With DD-r²SCANH, we obtain for rhombohedral PbZrO$_3$ (lead zirconium oxide) [R-3c, #167] an optical absorption threshold at 10 per micron of 4.691 eV, a 589 nm reflectivity of 16.25 %, a refractive index at 589 nm of 2.351, an extinction coefficient k at 589 nm of 0.000, a refractive index at 193 nm of 3.313 and an extinction coefficient k at 193 nm of 1.408. In experiments on PbZrO3 (Pbam), the refractive index is 2.2 (at 589 nm, greatest principal value).
With r2SCAN, we obtain for InGa2AlSb4 [Ama2] an optical absorption threshold at 10 per micron of 1.667 eV, a 589 nm reflectivity of 42.31 %, a refractive index at 589 nm of 4.281, an extinction coefficient k at 589 nm of 1.338, a refractive index at 193 nm of 0.776 and an extinction coefficient k at 193 nm of 2.247.
With rev-vdW-DF2, we obtain for trigonal InSiTe$_3$ [P-31m, #162] an optical absorption threshold at 10 per micron of 1.176 eV, a 589 nm reflectivity of 42.30 %, a refractive index at 589 nm of 3.774, an extinction coefficient k at 589 nm of 1.837, a refractive index at 193 nm of 0.965 and an extinction coefficient k at 193 nm of 2.317.
With r²SCAN50, we obtain for orthorhombic ordered CaCd$_{0.5}$Zn$_{0.5}$Se$_2$ [Amm2, #38] an optical absorption threshold at 10 per micron of 5.205 eV, a 589 nm reflectivity of 10.97 %, a refractive index at 589 nm of 1.990, an extinction coefficient k at 589 nm of 0.000, a refractive index at 193 nm of 2.825 and an extinction coefficient k at 193 nm of 0.529.
With PBEsol, we obtain for tetragonal VBi$_2$AsO$_8$ [I-4, #82] an optical absorption threshold at 10 per micron of 2.545 eV, a 589 nm reflectivity of 24.25 %, a refractive index at 589 nm of 2.941, an extinction coefficient k at 589 nm of 0.001, a refractive index at 193 nm of 2.357 and an extinction coefficient k at 193 nm of 1.838.
With r2SCAN, we obtain for triclinic AlGaSTeSe [P1, #1] an optical absorption threshold at 10 per micron of 2.898 eV, a 589 nm reflectivity of 23.23 %, a refractive index at 589 nm of 2.861, an extinction coefficient k at 589 nm of 0.000, a refractive index at 193 nm of 1.994 and an extinction coefficient k at 193 nm of 2.175.
Calculations on Al8N2AsP3Sb2 [C2] with r²SCANh yield an optical absorption threshold at 10 per micron of 2.722 eV, a 589 nm reflectivity of 28.58 %, a refractive index at 589 nm of 3.297, an extinction coefficient k at 589 nm of 0.003, a refractive index at 193 nm of 1.984 and an extinction coefficient k at 193 nm of 2.661.
Calculations on rhombohedral GaKC$_2$O$_6$ [R-3, #148] with PBEsol yield an optical absorption threshold at 10 per micron of 4.871 eV, a 589 nm reflectivity of 7.686 %, a refractive index at 589 nm of 1.767, an extinction coefficient k at 589 nm of 0.000, a refractive index at 193 nm of 2.156 and an extinction coefficient k at 193 nm of 0.552.
With GAM, we obtain for alpha-SnSe (applied [100]–[010] shear of +3.6%) an optical absorption threshold at 10 per micron of 1.451 eV, a 589 nm reflectivity of 49.16 %, a refractive index at 589 nm of 4.657, an extinction coefficient k at 589 nm of 2.154, a refractive index at 193 nm of 0.878 and an extinction coefficient k at 193 nm of 2.019. Experimentally, unstrained SnSe (Pnma) has a refractive index of 3.595 (long-wavelength limit, n infinity).
With rev-vdW-DF2, we obtain for CN2OSe2 [P212121] an optical absorption threshold at 10 per micron of 1.658 eV, a 589 nm reflectivity of 34.72 %, a refractive index at 589 nm of 2.196, an extinction coefficient k at 589 nm of 1.800, a refractive index at 193 nm of 1.901 and an extinction coefficient k at 193 nm of 0.890.
With QSGW, we obtain for cotunnite HfO$_2$ (under uniaxial strain of +2% in the [010] direction) an optical absorption threshold at 10 per micron of 7.338 eV, a 589 nm reflectivity of 13.38 %, a refractive index at 589 nm of 2.154, an extinction coefficient k at 589 nm of 0.000, a refractive index at 193 nm of 2.567 and an extinction coefficient k at 193 nm of 0.004. In the lab, unstrained HfO2 (phase not stated) shows a refractive index of 2.08 (at 480 nm).
Calculations on tetragonal CuGa$_4$AlTe$_8$ (copper gallium aluminum telluride) [P-42m, #111] (under uniaxial strain of -3% in the [001] direction) with HSE06 yield an optical absorption threshold at 10 per micron of 2.305 eV, a 589 nm reflectivity of 28.81 %, a refractive index at 589 nm of 3.274, an extinction coefficient k at 589 nm of 0.355, a refractive index at 193 nm of 1.861 and an extinction coefficient k at 193 nm of 2.350.